First-principles data

| Crystal | Symmetry | Case | Functional | E_surf [J/m2] |
|---|---|---|---|---|
| (100)-oriented CaMgBi surface | I4/mmm | 9.0 Å thick layer | DFT-r2SCAN | 0.76 |